DFT results

* monoclinic HfO2, P dopant on an O site (P_O), O site with 3 Hf ligands, mean bond length 2.08 Å, net spin moment 0 μB when the charge is +3 and 1 μB when it is +2, metastable geometry at charge +3: DD-r2SCAN (remark: it has rearranged away from the named sites; one charge is never the lowest (negative U); one vibration describes it poorly; such barriers missed their lab check, and real ones can be far lower) classical activation energy for electron capture at charge +3, from the CC diagram 1.72 eV, Eb (Marcus), electron capture, q = +3 0.20 eV